DFT results

At the r2SCAN level, a Ga atom (bonded to 4 O; 3.00 Å from the defect) at an O vacancy (charge +2; the missing O was bonded to 1 In, 1 Ga and 1 Zn; nearest metals In at 2.4 Å, Zn at 2.5 Å, Ga at 3.0 Å, Ga at 3.4 Å and Zn at 3.8 Å) in amorphous InGaZnO4 of low density (4.75 g/cm³) (remark: not checked against measurements; a learned potential made the glass; includes a lasting rearrangement of the glass; without the cell's charged background, about 0.2 eV higher per unit of positive charge; with the core hole its sign may differ) shows an initial-state Ga 1s binding energy relative to the average for gallium in the defect-free film of -0.18 eV and a defect-induced initial-state shift in the Ga 1s binding energy of the same atom of -0.34 eV.
According to transition-state theory on rev-vdW-DF2//r²SCAN+rVV10, GaCl3 adsorbed on a full inhibitor layer of aniline (bound by aniline → C6H6N* + ½ H2; 2.6 per nm²) on bare Mo(110) surface (1.54 nm² supercell) (remark: not checked against measurements; with estimated vibrations) has an activation energy for molecular desorption from the Arrhenius equation at 250 °C of 1.24 eV, a log10 of the rate constant for non-dissociative desorption in s⁻¹ at 150 °C of 2.5, a log10 of the rate constant for non-dissociative desorption in s⁻¹ at 250 °C of 5.3 and a log10 of the rate constant for non-dissociative desorption in s⁻¹ at 350 °C of 7.2.
According to scalar-relativistic r²SCAN, a pair of neutral Mo and Hg atoms in vacuum (lowest electronic state found, unrestricted calculation) has a net unpaired electron count at an internuclear distance of 0.4 Å of 4, a net unpaired electron count at an internuclear distance of 0.45 Å of 4, a net unpaired electron count at an internuclear distance of 0.5 Å of 2, a net unpaired electron count at an internuclear distance of 0.6 Å of 2, a net unpaired electron count at an internuclear distance of 0.7 Å of 2 and a net unpaired electron count at an internuclear distance of 0.8 Å of 2.
At the ωB97M-V//ωB97X-D3(BJ) level, electron-impact ion-pair formation from gas-phase IrO(OH)2 giving Ir(OH)2⁺ and O⁻ (remark: not checked against measurements; includes a large, rough spin-orbit shift) shows a thermochemical threshold at 0 K of 11.76 eV.
According to ωB97M-V/C-PCM//B3LYP-D4, the aqueous oxidation of the Ge-Si bond of Ge(SiH3)(OH)2-SiH3 (a cluster model of SiGe) by H2O2 with NH3 (3 further explicit waters, etchant at 1 mol/L, its parts already together, multistep oxidation) (remark: this method missed its lab check; ωB97M-V's barriers for Ge and SiGe are far above those from measured etch rates) has a Gibbs free energy barrier at 25 °C (largest rise from the reactants or any preceding minimum) of 66.7 kJ/mol and a lg(k/s⁻¹) per bond from Eyring theory at 25 °C and c(preassociated etchant) = 1 mol/L of 1.1.
At the r²SCAN + T-matrix and Boltzmann transport level, an Ag dopant on a Ga site (Ag_Ga) in zinc-blende gallium arsenide [F-43m] (q = -2, no scattering by free electrons or holes) (remark: this method missed its lab check on dopants that give free carriers; the defect's scattering is probably a little low) shows a lattice thermal conductivity κL (300 K, 1e17 defects/cm³) of 42.5 W/(m·K), a lattice component of the thermal conductivity at 300 K with 1 × 10¹⁸ defects per cm³ of 41.6 W/(m·K), a lattice thermal conductivity κl (300 K, 1e19 defects/cm³) of 36.8 W/(m·K), a lattice contribution to the thermal conductivity at 300 K with 1 × 10²⁰ defects per cm³ of 24.0 W/(m·K) and a lattice part of the thermal conductivity at 300 K with 1 × 10²¹ defects per cm³ of 11.0 W/(m·K).
According to r²SCAN+rVV10, single K atom on a freestanding h-BN sheet, one layer thick, with one N atom removed (adsorption geometry, approach from the underside) has a Bader effective charge of K, positive for electron loss of 0.86 e, a Hirshfeld spin population of K, N↑ − N↓ of 0.00 Bohr magnetons, a net magnetic moment (spin) of 0 Bohr magnetons, a distance of closest approach between K and N atoms of 2.97 Å and a distance of closest approach between K and B atoms of 3.04 Å.
At the r2SCAN level, a F–vacancy defect pair (F_O–V_Zr) in ordered Hf0.5Zr0.5O2 [Pc] (polar orthorhombic phase, Hf and Zr in alternate (001) planes, charge -1, on the O site with 2 Hf at 2.04 to 2.13 Å and 1 Zr at 2.17 Å, atom: Hf with 6 O at 2.05 to 2.24 Å and 1 F at 2.13 Å, 2.1 Å from the defect) shows a ground-state Bader charge of Hf of 2.66 e and a shift in the QTAIM atomic charge of Hf from its value in the defect-free crystal of 0.00 e.
According to optB88-vdW//r²SCAN+rVV10, the reaction HexSH → C6H13S* + H* (by S-H scission, with the H going to the surface's N; HexSH = hexanethiol) on pristine (100) surface of TiN (1.16 nm² supercell) (remark: r2SCAN+rVV10 missed its lab check on barriers) has an apparent activation energy relative to the separated reactants of -1.00 eV.
At the scalar-relativistic MP2 level, an isolated pair of neutral C and Re atoms (lowest electronic state found, relative to the separate atoms) (remark: not checked against measurements; lacks spin-orbit coupling, which matters here) shows an interatomic potential at 1.4 Å of -2.986 eV and an interatomic potential at 1.5 Å of -4.946 eV.
At the ωB97X-D3(BJ) level, gaseous Nb(NtBu)F2⁻ (singlet, anion of: (tert-butylimido)difluoroniobium) shows a Nb Hirshfeld charge of 0.27 e, a sum of Hirshfeld atomic charges over the N-t-Bu ligand of -0.55 e and a Hirshfeld charge per F atom of -0.36 e.
At the ωB97M-V/SMD//B3LYP-D4 level, hydrolytic Si–N scission by liquid H2O in a Si(NHSiH3)2(NH2)-NHSiH3 cluster representing silicon nitride (3 additional explicit water molecules, pure water, associative mechanism) (remark: this method missed its lab check; in ωB97M-V/SMD it lies below a neighboring minimum, so is no barrier from that side) shows a relative Gibbs energy of TS3 (Si-N scission, 25 °C, separated reactants = 0) of 25.1 kJ/mol.
At the binary-encounter-Bethe (BEB) theory on Hartree-Fock orbitals with an ωB97M-V threshold level, gaseous SiH3SiH (name: silylsilylene) (remark: not checked against measurements) shows a peak value of the total electron ionisation cross-section Q_ion of 9.05 Å² and an electron energy at the peak of the ionisation cross section of 54 eV.
At the HSE06 on r²SCAN+rVV10 geometries level, a free-standing (001) film of 8 cation layers cut from non-polar orthorhombic (Pbcn) HfO2 (indexed on a 4.9 × 5.7 × 5.2 Å cell, bare) (remark: this method missed its lab check; the k-mesh can miss a band edge) shows an IP (bulk VBM, average of both sides) of 8.41 eV.
According to HISS, oxygen interstitial close to the amorphous Al2O3/amorphous InGaZnO4 interface (0.8 Å into the amorphous InGaZnO4 from interface 1, bonded to 1 O at charge +2, bonded to 1 Al + 1 Ga + 1 Zn at charge -2) (remark: one site in one model; a metastable level in HSE06; the same calculation in HSE06 missed its lab check) has a +1/0 trap level above the valence band edge of amorphous InGaZnO4 of 2.01 eV.
At the r²SCAN ΔSCF level, a N–vacancy defect pair (N_O–V_O) in disilicon dinitride oxide [Cmc2_1] (charge -1, atom: O with 2 Si at 1.62 to 1.63 Å, 3.6 Å from the defect) (remark: such values missed their lab check) shows an O 1s XPS chemical shift relative to the defect-free host of -0.65 eV, an initial-state contribution to the O 1s core-level shift relative to the perfect crystal of -0.65 eV and a ΔEB(O 1s) due to final-state effects (vs. the pristine host) of 0.00 eV.
At the r²SCAN on r²SCAN+rVV10 geometries level, the reaction Si-H + CH3OH → Si-OCH3 + H2 of one molecule with one Si-H bond in Si36N22C28H54 model of a-SiCN:H at 39 at% H (one 1.49 Å bond chosen for a low-energy saddle point, first coordination shell 1 H + 2 N + 1 C around the attacked Si and 1 Si around the leaving H) (remark: the same calculation in r2SCAN+rVV10 missed its lab check on reaction energies; the glass is a bond-switching model) shows a net reaction energy (zero at infinitely separated molecule and glass, byproduct evolved as free gas, exothermic negative) of -0.85 eV.
According to B2GP-PLYP-D3(BJ)//ωB97X-D3(BJ), the gas-phase electron–GeClBr2 collision process yielding the GeBr2⁺ fragment ion, a neutral Cl atom and 2 free electrons (remark: not checked against measurements) has a thermochemical threshold at 0 K of 11.59 eV.
According to PBEsol, Zn hopping between interstitial positions in 4H-silicon carbide (path: the lowest for long-range travel within one plane, charge 0) (remark: not checked against measurements) has a migration energy ΔEm of 0.65 eV.
According to r²SCAN on r²SCAN+rVV10 geometries, intact adsorbed H2O on bare (010) surface of NiSi (space group Pnma, b < a and b < c) (adsorbed at a surface density of 0.89 × 10¹⁴ per cm²) (remark: the thin slab distorts; the surface is metastable, as it has a lower form) has a post-adsorption work function φ of 4.32 eV.
At the rev-vdW-DF2//PBE0-D3(BJ) level, the gas-phase reaction BH2Br → BH + HBr (remark: not checked against measurements) shows an enthalpy change for the reaction at 298 K of 439.5 kJ/mol.
According to one-shot HSE06 on r²SCAN+rVV10 orbitals and geometries, a free-standing (110) slab of polar orthorhombic (Pca21) ZrO2 with 8 cation layers (polar c axis, coverage of 4 H2O per 37 Å² on each face) (remark: the same calculation in r2SCAN+rVV10 missed its lab check) has an E_surf (mean of both faces, relative to the crystal and free H2O at 0 K) of -0.5 J/m^2 and a ΔE_ads per H2O vs. the bare slab (exothermic if negative) of -1.169 eV.
At the CCSD(T)//ωB97X-D3(BJ) level, the gas-phase electron–SiF(NH2)3 collision process yielding the Si(NH2)3⁺ fragment ion, a neutral F atom and 2 free electrons (remark: not checked against measurements) shows a thermochemical threshold at 0 K of 12.44 eV.
According to r2SCAN, an O atom (bonded to 1 In, 2 Ga and 1 Zn; 2.80 Å from the defect) at an O vacancy holding one H (charge -1; as H on metal; the missing O was bonded to 2 In, 1 Ga and 1 Zn; nearest metals Ga at 2.1 Å, In at 2.1 Å, Zn at 2.4 Å, In at 2.5 Å and In at 3.6 Å) in amorphous indium gallium zinc oxide with an atomic ratio of In:Ga:Zn = 3:2:1 (remark: not checked against measurements; a learned potential made the glass; metals trap two of the electrons, and in HSE06 such forms are almost never as stable as charge +1; includes a lasting rearrangement of the glass; without the cell's charged background, about 0.2 eV higher per unit of positive charge; with the core hole its sign may differ) has an initial-state O 1s binding energy relative to the average for oxygen in the defect-free film of 1.21 eV and a defect-induced initial-state shift in the O 1s binding energy of the same atom of 0.09 eV.